DFT results

When AsMo₃P₂ (space group R32, No. 155) is calculated with SevenNet-l3i5 (machine-learned potential), the volume is 15.2 Å³/atom.
When the (001) surface plane of PtU (space group Cmcm, No. 63) (9.9 Å thin film) is calculated with DFT-PBEsol, the density of states within about 0.2 eV of the Fermi level is 2.379 states/eV per atom, the spin polarisation near the Fermi level is 50.44 % and the largest spin moment on one atom is 1.672 μB.
We ran DFT-r2SCAN on the (110) surface plane of HfLaRh₂ (space group P4/mmm, No. 123) (4.6 Å thin film) and found that its calculated band gap is 0.00 eV.
We ran DFT-PBEsol on the (110) surface of YPtPdIn (space group F-43m) (11.8 Å film) and found that its density of states within about 0.2 eV of the Fermi level is 0.541 states/eV per atom.
When the (110) surface plane of Co₂Ni₃ (space group I4/mmm, No. 139) (5.2 Å thin film) is calculated with HSEsol, the calculated band gap is 0.00 eV.
When the (010) surface plane of AlAsGaSb (space group Pmm2, No. 25) (6.3 Å thin film) is calculated with DFT-PBEsol, the surface energy is 0.69 J/m2.
When a Ti_Ru[0] center (next to 6 Ru, 4 Sc and 4 Ti) in Ru₃ScTi₂ (space group P4/mmm, No. 123) (cell size N_atoms = 54) is calculated with DFT-PBEsol, the density of states within about 0.4 eV of the Fermi level is 0.487 states/eV per atom.
When a Sn_Se[0] center (site 1 of 2) in GeSe₆Sn₅ (space group C2/m, No. 12) (supercell size: 36 atoms, reference: pure elements) is calculated with GAM (remark: doubtful: it includes the strain energy of another functional's geometry), the formation energy is 1.85 eV.